DFT results

compound & system & functional & remark & mean initial-state chemical shift in O 1s binding energy with respect to the same sites in the defect-free host [eV] \\
\hline
low-density a-InGaZnO4 (ρ = 5.53 g/cm³) & 12 O atoms (those within 4 Å of the defect) at an O vacancy (charge 0; the missing O was bonded to 3 In; nearest metals In at 1.8 Å, In at 2.3 Å, In at 2.3 Å, Ga at 3.6 Å and Zn at 3.6 Å) & r2SCAN meta-GGA & not checked against measurements; a learned potential made the glass & 0.10 \\